First-principles data

## MgZrF₆ (magnesium fluorozirconate) (space group No. 74)
HSE results
calculated smallest direct band-gap energy E_g,dir: 7.11 eV

## V₄SiSb₂ (space group No. 140)
GGA-PBE results
formation energy from the elements: -0.30 eV/atom

## Na₆Ge₂O₇ (space group No. 15)
r²SCAN results
formation energy from the elements: -1.88 eV/atom

## As₂SeS₂ (space group No. 8)
HSE results
calculated band-gap energy: 1.88 eV
measured: As2SeS2 (amorphous): optical gap = 2.1 eV

## RbTaAs₂ (space group No. 166)
r²SCAN results
formation energy from the elements: -0.49 eV/atom

## Mn₂Rh (space group No. 62)
r²SCAN results
calculated band-gap energy: 0.00 eV

## zincblende gallium monoarsenide (space group No. 216)
r2SCAN+rVV10 results
calculated density: 5.34 g cm⁻³
cohesive energy: 3.49 eV/atom
measured: density = 5.32 g/cm³ (cubic, 298 K), cohesive energy = 146 kcal/mol (ZnS type, atomization enthalpy at 298 K, thermochemical cycle)

## Li₂MgCl₄ (space group No. 121)
HSEsol results
calculated band-gap energy: 6.84 eV

## rhombohedral LaGaO3 (space group R-3c)
GGA-PBE results
magnetic moment: 0.00 Bohr magnetons per atom

## SnIBr (tin(II) bromide iodide) (space group No. 62)
r2SCAN+rVV10 results
calculated density: 5.27 g cm⁻³
decomposition energy (negative if stable): -12 meV atom⁻¹
cohesive energy: 2.82 eV/atom

## MnSnN2 (space group I-42d)
r²SCAN results
magnetic moment: 0.00 Bohr magnetons per atom

## Pb₄MnO₅ (space group No. 63)
r2SCAN+U results
formation energy from the elements: -1.39 eV/atom

## PdBrCl (space group No. 11)
r2SCAN+rVV10 results
mean atomic volume: 24.8 Å³/atom

## RbBr₂ (space group No. 139)
r2SCAN+rVV10 results
mean atomic volume: 38.1 Å³/atom

## YbB₂C₂ (space group No. 127)
r²SCAN results
mean atomic volume: 10.2 Å³/atom

## Ti₄FeSi₃ (space group No. 140)
r²SCAN results
calculated density: 4.75 g cm⁻³
cohesive energy: 5.39 eV/atom
electronic DOS g(E_F): 0.518 per eV per atom